Calculated properties

carbon substituted for silicon near the interface of Al2O3 with the (0001) face of 4H-SiC (interface 1 between Al2O3 and the Si face, (0001), of 4H-SiC, site 1.0 Å into the 4H-SiC, bonded to 3 C and 1 O) was studied in DFT (r2SCAN) (remark: one site in one model; includes a wider rearrangement of the stack; not converged with the cell's size; an unsure charge correction; the same calculation in HSE06 missed its lab check), where its U_eff (q = -1) equals -1.78 eV.
a Ge monovacancy in the vicinity of the Si0.5Ge0.5(001)/SiO2 interface with Si0.5Ge0.5 epitaxially strained to Si (2.0 Å deep in Si0.5Ge0.5 from interface 2, site coordinated by 1 Ge and 3 Si) was studied in TASK (remark: one site in one model; a nearby site is lower; a lower state of another sort isn't counted; the defect moves or rebonds away from this site; includes a wider rearrangement of the stack; not converged with the cell's size; the same calculation in HSE06 missed its lab check), where its U_eff (q = -1) equals 0.10 eV.
H interstitial near the SiO2–Si(111) interface (0.1 Å inside a-SiO2 from interface 1, Si coordination number 2 (q = +1) and 1 (q = -1)) was studied in hybrid DFT (HSE06) (remark: one site in one model; this method missed its lab check), where its U_eff (q = 0) equals 0.00 eV.
Within HISS, V_In near the Al2O3/In-terminated InP(001) interface (1.2 Å into the InP from interface 1, the upper cation-terminated (001) face of InP against Al2O3, site bonded to 2 O + 2 P) (remark: one site in one model; the defect moves or rebonds away from this site; includes a wider rearrangement of the stack; not converged with the cell's size; the same calculation in HSE06 missed its lab check) is found to have a U_eff (q = 0) of -0.20 eV.
Within hybrid DFT (HSE06), O interstitial in amorphous Ga-Zn-O (Ga:Zn = 1:5) (at a site where it rests at charge 0 as a peroxide ion, with O bonded to Ga at 1.93 Å, Zn at 2.03 Å, Zn at 2.18 Å, and O bonded to Zn at 2.07 Å, Ga at 2.25 Å) (remark: a learned potential made the glass; not checked against measurements, and a related check on crystals missed; a single hole may be bound too weakly; one site in one model; includes a lasting rearrangement of the glass) is found to have an effective electron–electron correlation energy U of -0.42 eV.
Within HISS, N_O point defect close to the interface of amorphous HfO2 on amorphous In3GaZn2O8 (interface 1, depth 6.4 Å into a-In3GaZn2O8, CN(Ga) = 1, CN(In) = 2, CN(Zn) = 1) (remark: one site in one model; includes a wider rearrangement of the stack; not converged with the cell's size; its depth differs with its charge; the same calculation in HSE06 missed its lab check) is found to have a U_eff (q = +4) of 0.61 eV and a U_eff (q = +3) of -0.33 eV.
interstitial O in amorphous In-Zn oxide (In:Zn = 1:5) (at a site where it rests at charge 0 as a peroxide ion, with O bonded to In at 2.16 Å, In at 2.21 Å, and O bonded to Zn at 1.97 Å, Zn at 2.00 Å) was studied in hybrid DFT (HSE06) (remark: a learned potential made the glass; not checked against measurements, and a related check on crystals missed; a single hole may be bound too weakly; one site in one model; includes a lasting rearrangement of the glass; a lower form of another sort isn't counted), where its effective electron–electron correlation energy U equals -0.57 eV.
a germanium monovacancy near the interface of Al2O3 with the (001) face of germanium (0.6 Å into the Ge from interface 1, the upper (001) face of Ge against Al2O3, at a site bonded to 2 Ge + 2 O) was studied in TASK (remark: one site in one model; includes a wider rearrangement of the stack; the carrier is trapped on other atoms nearby; its rebonding leaves an atom further out short of a bond; not converged with the cell's size; the same calculation in HSE06 missed its lab check), where its U_eff (q = -1) equals 1.00 eV.
Within hybrid DFT (HSE06), silicon on the hafnium site near the interface of o-Hf0.5Zr0.5O2(100) on a-SiO2 (depth 6.3 Å in o-Hf0.5Zr0.5O2 (from interface 1), 7-fold O-coordinated site) (remark: one site in one model; this method missed its lab check) is found to have a U_eff (q = 0) of 4.11 eV and a U_eff (q = -1) of -0.21 eV.
interstitial H near the interface of GeO2 on Ge(001) (0.3 Å into the amorphous GeO2 from interface 1, bonded to 1 O at charge +1, bonded to 1 Ge at charge -1) was studied in DFT (r2SCAN) (remark: one site in one model; includes a wider rearrangement of the stack; the H stays a proton, with its electrons on the stack's own atoms; not converged with the cell's size; the same calculation in HSE06 missed its lab check), where its U_eff (q = 0) equals -0.98 eV.
Within HISS, interstitial H near the interface of amorphous Al2O3 on amorphous SiO2 (0.7 Å into the amorphous SiO2 from interface 1, bonded to 1 O at charge +1, bonded to 2 Al at charge -1) (remark: one site in one model; its depth differs with its charge; the same calculation in HSE06 missed its lab check) is found to have a U_eff (q = 0) of -3.21 eV.
interstitial H near the interface of SiO2 on the polar faces of Al0.25Ga0.75N (2.6 Å into Al0.25Ga0.75N from interface 2, N face (000-1) of Al0.25Ga0.75N against SiO2, bonded to 1 N at charge +1 and to 3 Al at charge -1) was studied in HISS (remark: one site in one model; the H stays a proton, with its electrons on the stack's own atoms; its depth differs with its charge; the same calculation in HSE06 missed its lab check), where its U_eff (q = 0) equals -1.59 eV.